DFT (LDA) run on rhombohedral ordered In0.5Ga0.5P0.25As0.75 [R3m], (11-20) slab, 10.2 Å thick layer finished: electron affinity (EA) = 4.42 eV
r2SCAN+D3(BJ)-ATM run on monoclinic ordered SnS1.5Se0.5 [Cm], nanosheet, 4-layer stack (remark: doubtful) finished: electron affinity (EA) = 5.11 eV